{"compound": "a free-standing (001) film of 6 cation layers cut from antipolar orthorhombic (Pbca) Hf0.5Zr0.5O2", "system": "indexed on a 10.0 × 5.2 × 5.1 Å cell, Hf and Zr in alternate planes, bare, doped with 1 Ti for Hf per 53 Å² cell, dopants in the second cation layer", "method": "one-shot HSE06 on r2SCAN+rVV10 orbitals and geometries", "remark": "not checked against measurements; includes a lasting rearrangement of the host; the k-mesh can miss a band edge", "ionisation energy (face near the dopants) [eV]": 8.12, "ionisation energy (far face) [eV]": 7.35, "electron affinity (face near the dopants) [eV]": 3.49, "electron affinity (far face) [eV]": 2.72, "theoretical band gap (counting any surface states) [eV]": 4.63}